Simulation summary

MgRb6S4 in P63mc, at T = 300 K by r2SCAN+rVV10 => κL along a 0.90 W/(m·K), κL along b 0.90 W/(m·K), lattice part of the thermal conductivity along c 0.94 W/(m·K)
gallium oxide in P63/mmc, at T = 300 K by r2SCAN meta-GGA => lattice thermal conductivity κL 6.2 W/(m·K), phonon thermal conductivity of the isotopically pure crystal 6.2 W/(m·K), lattice contribution to the thermal conductivity with 100 nm grains 5.0 W/(m·K), thermal diffusivity due to phonons 2.0 mm²/s, ρc_v 3.04 MJ/(m³ K), Cv-weighted anharmonic phonon linewidth as % of frequency 4.2 [expt.: Ga2O3 (β, C2/m): thermal conductivity = 21 W/(m K)]